Computed values

| Crystal | Symmetry | Method | Bulk modulus [GPa] |
|---|---|---|---|
| hexagonal RuTa2N | P-6m2 | PET-OMat-S (machine-learned potential) | 258 |
| Rb2CdZnSb2 | P-6m2 | PBEsol | 25 |
| rhombohedral Zn3HgCd3Te7 | R3m | PBEsol | 44 |
| Ba2Zn2OSe2F2 | I4/mmm | LDA | 81 |
| triclinic Ni3Ru3Mo2NbW3 | P-1 | PBEsol | 286 |
| orthorhombic GaZnTiAl | Pmmm | PBEsol | 118 |
| rhombohedral ZnCuLa2 | R3m | rVV10 | 30 |
| cubic BiGaMg | F-43m | LDA | 45 |
| ZnPb2Br5Cl | Cm | PBEsol | 17 |
| cubic ordered LiAlSi0.75Ge0.25 | P-43m | PBEsol | 64 |
| tetragonal Zn3HfMg2 | P4/mmm | PBEsol | 73 |
| orthorhombic Au2PdW3Hf6 | Cmmm | PBEsol | 172 |